First-principles data

Formula; System; Method; Remark; Result
hydroxylated (101) face of α-cristobalite (SiO₂) bearing 4.9 Q³ silanols per nm²; "etch step (*O)3Ge(OH) + HF(g) + H2O(g) → (*O)3GeF + H2O(g) + H2O(g) (HF replacing OH, with H2O as the proton's relay; Ge in place of the reacting Si atom), 1.63 nm² cell"; rev-vdW-DF2//r2SCAN+rVV10; not checked against measurements; "co-adsorption energy of both molecules before reaction (negative if bound) -1.27 eV; reaction energy (from the separated reactants to the separated products) -0.07 eV; reaction energy (from the separated reactants to the adsorbed products, before desorption) -1.10 eV; desorption energy of both gaseous products 1.03 eV"
reduced-density amorphous InGaZnO₄ (ρ = 4.75 g cm⁻³); "O atom (bonded to 2 In and 1 Ga; 2.96 Å from the defect) at an O vacancy (charge +2; the missing O was bonded to 2 In and 1 Zn; nearest metals In at 2.5 Å, Zn at 2.6 Å, In at 2.7 Å, Ga at 3.3 Å and Ga at 3.6 Å)"; DFT (r2SCAN); "not checked against measurements; a learned potential made the glass; the structure isn't a minimum in HSE06; includes a lasting rearrangement of the glass; without the cell's charged background, about 0.2 eV higher per unit of positive charge; with the core hole its sign may differ"; "initial-state O 1s binding-energy shift (relative to its element's mean in the defect-free film) 0.28 eV; initial-state O 1s binding-energy shift (relative to the same atom without the defect) 0.34 eV"